DFT results

## amorphous InGaZnO4, In atom (bonded to 5 O; to 6 O without the defect; 2.33 Å from the defect) at an O vacancy (charge +2; the missing O was bonded to 1 In, 2 Ga and 1 Zn; nearest metals Ga at 2.2 Å, Ga at 2.2 Å, In at 2.3 Å, Zn at 2.7 Å and In at 3.3 Å)
HSE06 on r2SCAN geometries results
remark: such values missed their lab check, which had only other elements; a learned potential made the glass
¹¹⁵In nuclear quadrupole coupling constant (C_Q): -131 MHz